Computed values

At the DFT-PBEsol level, TaWC2 (R-3m, No. 166) (+1.2% [0001] uniaxial strain) shows a calculated Eg of 0.0 eV.

At the HSE06+D3(BJ) level, Mg4As2O9 (P-3c1) (-2.4% biaxial strain in the (0001) plane) shows a calculated Eg of 5.2 eV.

At the DFT (LDA) level, HfMoN2 (P4/mmm) (on the lattice of TiMoN2) shows a calculated Eg of 0.0 eV.

At the HSE06@PBE level, ordered Hf0.5Zr0.5Cl4 (P2, No. 3) (+1.5% biaxial strain in (001), no Poisson relaxation) shows a calculated Eg of 5.3 eV.

According to optB88-vdW, Cr3Si (Pm-3n, No. 223) (pressurized to 8 GPa) has a calculated Eg of 0.0 eV. In the lab, Cr3Si (A15, Pm-3n) at ambient pressure shows a band gap of 0 eV (metallic, no gap).

At the HSE06@PBE level, AlBN2 (P3m1, No. 156) (pressurized to 5 GPa) shows a calculated Eg of 5.3 eV.

At the DFT-PBEsol level, BaSrMn2O6 (P-6m2, No. 187) shows a calculated Eg of 0.0 eV.

According to DFT-r2SCAN, Pt3CdO6 (Cmmm, No. 65) (constrained to the Pt3ZnO6 lattice) has a calculated Eg of 0.5 eV.

At the DFT-HSE06 level, ordered InP0.5As0.5 (P-4m2, No. 115) (biaxial ε∥ = +1%, (001) plane) shows a calculated Eg of 1.0 eV.

According to GLLB-SC, ordered Ge0.25Si0.75O2 (C2, No. 5) (+2.4% [010] uniaxial strain) has a calculated Eg of 8.3 eV.

At the HSE06+D3(BJ)-ATM+SOC level, zinc-blende InSb (F-43m, No. 216) shows a calculated Eg of 0.2 eV. As measured, it has a band gap of 0.18 eV (cubic, 300 K).

At the GW (G0W0 from PBE) level, TaNbO5 (Pm, No. 6) (+2% [001] uniaxial strain) shows a calculated Eg of 3.5 eV.

At the GW (G0W0 from PBE) level, CaMg2PBi (P3m1) shows a calculated Eg of 1.3 eV.

At the DFT (LDA) level, ordered W0.25Mo0.75Te2 (Imm2, No. 44) (biaxial ε∥ = -1%, (010) plane) shows a calculated Eg of 0.7 eV.

According to DFT (LDA), TiSnS2Se2 (Pm, No. 6) (constrained to the HfSnS2Se2 lattice) has a calculated Eg of 0.0 eV.

According to rSCAN, wurtzite AlP (P63mc) (at 4 GPa) has a calculated Eg of 2.3 eV. Measurements on AlP (F-43m) at ambient pressure find a band gap of 2.42 eV (298 K).